Calculated properties

| formula | case | functional | remark | ionization energy of occupied level 25, counted from the highest, degenerate levels grouped [eV] | ionization energy of occupied level 26, counted from the highest, degenerate levels grouped [eV] |
|---|---|---|---|---|---|
| gaseous Rh(EtCp)(CO)2 | name: dicarbonyl(ethylcyclopentadienyl)rhodium | G0W0@ωB97X-D3(BJ)//ωB97X-D3(BJ) | not checked against measurements | 27.3 | 34.3 |